First-principles data

| Formula | System | Theory | Remark | Result |
|---|---|---|---|---|
| perovskite SrTiO3 with 1 Sr replaced by Ba in a supercell of 4 formula units | (001) film clamped to the lattice of SrMoO3, space group Pmm2, pseudocubic axes a ≤ b | r2SCAN+rVV10 | this method missed its lab check; for one orientation of the dopants; the cell is polar, so this may be a frozen ferroelectric's response; r2SCAN+rVV10 missed a lab check of how strain shifts anatase's soft mode; omits the quantum motion that keeps real SrTiO3 non-polar | a-axis soft-mode frequency 119 cm^-1; frequency of the soft mode polarized along b 119 cm^-1; soft phonon frequency for polarization along c 97 cm^-1; relative contribution of the soft mode to the lattice dielectric constant along a 0.19; Δε_soft/ε_ion along b 0.19; fraction of the c-axis ionic permittivity due to the soft mode 0.67 |
| α-cristobalite SiO2 (101) with silanol number αOH = 4.9 nm⁻² (single silanols) | adsorbed product of the step O-Hf(NEt2)3* → O-Hf(NEt2)(NEtCHMe)* + HNEt2 (earlier: Hf(NEt2)4 binds at O-H and loses NEt2 as HNEt2), 0.61 nm⁻² coverage | r2SCAN on r2SCAN+rVV10 geometries | the product may have lower forms | adsorbate-induced vacuum level shift relative to the adsorbate-free surface -0.10 eV |
| clean Mo(110) | reaction Mo(NMe2)4 → Mo(NMe2)3* + NMe2* (Mo(NMe2)4 = tetrakis(dimethylamido)molybdenum) at a full inhibitor layer of bis(dimethylamino)dimethylsilane (bound by SiMe2(NMe2)2 → SiC6H17N2* + ½ H2; 2.0 per nm²), less one molecule per cell,, 1.54 nm² of surface per supercell | rev-vdW-DF2//r2SCAN+rVV10 | not checked against measurements; from a constrained structure, not a true saddle; the inhibitors move aside, over an unknown barrier | apparent barrier (transition state vs. separated reactants) -1.12 eV; Ea from the adsorbed state 0.30 eV; inhibitor-induced shift in transition-state energy (inhibited minus uninhibited surface, each at its best site) 2.73 eV |
| gaseous CrBr4⁺ | cation of: chromium tetrabromide | ωB97M-V//ωB97X-D3(BJ) | a ground state's spin is unsure | spin multiplicity of the ground state 2 |
| conversion of [ReO3(OH)(H2O)] to [ReO4]⁻ in water by H⁺ dissociation coupled with H2O elimination | - | ωB97M-V/SMD//B3LYP-D4 with 12 explicit outer waters plus a DLPNO-CCSD(T) correction found without them | the same calculation in ωB97M-V/SMD missed its lab check; the method's mean absolute error on like measurements is 1.9 log units; a species may have a lower form | −log₁₀ Ka (T = 25 °C) -5.8 |
| amorphous In-Ga-Zn oxide (In:Ga:Zn = 2:2:1) | Ga atom (bonded to 4 O; 3.71 Å from the defect) at interstitial H (charge -1; as H on metal; nearest metals In at 1.9 Å, In at 2.0 Å, Ga at 2.8 Å, Ga at 3.0 Å and In at 3.3 Å) | HSE06 on r2SCAN geometries | such values missed their lab check; a learned potential made the glass; usually not the lowest form at this charge | ⁷¹Ga quadrupolar coupling constant C_Q 20.8 MHz |
| dissociation of adsorbed SiF3N(CH3)2 into adsorbed N(CH3)2 and SiF3 on the Si-terminated NiSi2(111) surface | - | optB88-vdW//rev-vdW-DF2 | the same calculation in rev-vdW-DF2 missed its lab check | forward activation barrier from the adsorbed reactant 0.75 eV; energy of the activated complex relative to the reactant in the gas phase 0.15 eV |
| (CH3)3CNH(a) → (CH3)3CN(a) + H(a) on the Si-terminated (110) face of Mo3Si | - | optB88-vdW//rev-vdW-DF2 | the same calculation in rev-vdW-DF2 missed its lab check | forward activation barrier from the adsorbed reactant 1.23 eV |